formula; symmetry; case; functional; remark; formation energy with the Fermi level at midgap [eV]
InAsS3; Pnma; Fe substituting for As (Fe_As), optimal growth conditions for forming the defect; r2SCAN+rVV10 with HSE06 band edges; -; 1.18
barytocalcite BaCa(CO3)2; -; vacant Ca site (Va_Ca), optimal growth conditions for forming the defect; r2SCAN with HSE06 band edges; further charges may be stable; -0.53